DFT results

cubic AlRu (No. 221), P$_\text{i}$ defect, ground-state configuration, P adjacent to 2 Al and 4 Ru, for PH$_{3}$ reacting to give dissolved P and free H$_{2}$
functional: r²SCAN
remark: not checked against measurements
E$_{sol}$ (no ZPE): 2.80 eV
solution energy E$_{sol}$ including zero-point energy: 2.66 eV

interstitial Cu in amorphous Nb$_{2}$O$_{5}$, charge +1, Fermi level at the gap centre, ⟨lowest-energy site⟩ averaged over the simulation cells
functional: PBEsol on r2SCAN geometries
remark: not checked against measurements; a learned potential made the glass; the glass settled further in some cells
solution energy with bulk copper as the reference state: 0.09 eV
solution energy relative to a free Cu atom: -3.99 eV

cubic Cu (No. 225), W$_\text{Cu}$ defect
functional: optB86b-vdW on r2SCAN geometries
remark: not checked against measurements
impurity formation energy of W with μ_W = E$_{bulk}$(W): 2.10 eV

amorphous-phase InGaZnO$_{4}$, one H2O molecule, lowest-energy interstitial site of one cell, centre 2.05 Å from the nearest pristine host atom, shortest contact with the host H···O 1.31 Å
functional: r2SCAN+rVV10
remark: not checked against measurements; a learned potential made the glass; bonds of the glass change; for the intact gas, which may also react with the glass
incorporation energy E$_{inc}$ (free-gas reference, negative means bound): -0.46 eV
change in zero-point energy on dissolution: 0.09 eV

interstitial Mo in amorphous Ga$_{2}$O$_{3}$, charge +4, Fermi level at the gap centre, ⟨lowest-energy site⟩ averaged over the simulation cells
functional: HSE06 on r2SCAN geometries
remark: not checked against measurements; a learned potential made the glass
solution energy relative to a free Mo atom: -8.27 eV

interstitial Cu in amorphous TiO$_{2}$, charge +2, Fermi level at the gap centre, ⟨lowest-energy site⟩ averaged over the simulation cells
functional: PBEsol on r2SCAN geometries
remark: not checked against measurements; a learned potential made the glass
solution energy with bulk copper as the reference state: -0.27 eV
solution energy relative to a free Cu atom: -4.35 eV

hexagonal TaN (No. 187), V_Ta–He complex, He coordinated by 6 N and 8 Ta, vacancy formation energy included, He referenced to He gas and removed Ta to elemental Ta
functional: r2SCAN+rVV10 on rescaled r2SCAN geometries
remark: not checked against measurements
E$_{sol}$ (no ZPE): 4.88 eV
heat of solution with the ZPE correction calculated in r2SCAN: 4.97 eV

cubic TaC (No. 225), Si$_\text{C}$ defect
functional: RPBE on r2SCAN geometries
remark: not checked against measurements
defect formation energy of dissolved Si, carbon chemical potential from diamond, Si from its bulk: 3.83 eV